* tetragonal Fr₅AuBr₄ in I4/mmm: PET-MAD-S 1.6 (machine-learned potential) enthalpy of formation -1.61 eV/atom
* trigonal Pd₂AuCuSn₄ in P-3m1: r2SCAN enthalpy of formation -0.29 eV/atom